Simulation summary

1. amorphous HfO2 with 6.7 OH per 100 Å² of surface, reaction HfCl4 → HfCl3* + Cl* at a full inhibitor layer of hexanethiol (bound by HexSH + OH* → C6H13S* + H2O; 4.2 per nm²), less one molecule per cell,, lateral cell area: 1.19 nm²: optB88-vdW//r2SCAN+rVV10 (remark: not checked against measurements; an unconfirmed saddle; one patch of a glass that a learned potential made) energy of the transition state with respect to the separated reactants -0.93 eV, energy barrier with respect to the adsorbed state 0.89 eV, transition-state energy difference between the inhibited and uninhibited surfaces (inhibited − uninhibited, each at its best site) 1.08 eV
2. clean ruthenium (0001) surface, reaction HfCl4 → HfCl3* + Cl* at a full inhibitor layer of benzaldehyde (bound by benzaldehyde → C7H5O* + ½ H2; 2.5 per nm²), less one molecule per cell,, lateral cell area: 1.57 nm²: optB88-vdW//r2SCAN+rVV10 (remark: not checked against measurements; an unconfirmed saddle; the inhibitors move aside, over an unknown barrier) energy of the transition state with respect to the separated reactants -0.75 eV, energy barrier with respect to the adsorbed state 0.71 eV, transition-state energy difference between the inhibited and uninhibited surfaces (inhibited − uninhibited, each at its best site) 1.50 eV
3. F-doped silicon oxide (SiOF) with 7 at.% F (amorphous Si36F8O68 model), reaction Si-F + HF → Si-F + HF of one molecule with one Si-F bond, arithmetic mean across 3 typical bonds: r2SCAN on r2SCAN+rVV10 geometries (remark: barely checked against measurements; the glass is a bond-switching model; probably about 0.2 eV too low, to judge by coupled cluster on molecules) transition state energy ETS (referenced to the free gas and pristine glass) 1.27 eV, transition-state energy above the molecule's lowest state beside the bond 1.59 eV
4. clean molybdenum (110) surface, reaction Ru(EtCp)2 → C14H17Ru* + H* (by C-H scission; Ru(EtCp)2 = bis(ethylcyclopentadienyl)ruthenium) at a full inhibitor layer of ethanol (bound by EtOH → C2H5O* + ½ H2; 5.9 per nm²), lateral cell area: 1.54 nm²: rev-vdW-DF2//r2SCAN+rVV10 (remark: not checked against measurements; an unconfirmed saddle) energy of the transition state with respect to the separated reactants 0.87 eV, energy barrier with respect to the adsorbed state 1.46 eV, transition-state energy difference between the inhibited and uninhibited surfaces (inhibited − uninhibited, each at its best site) 3.57 eV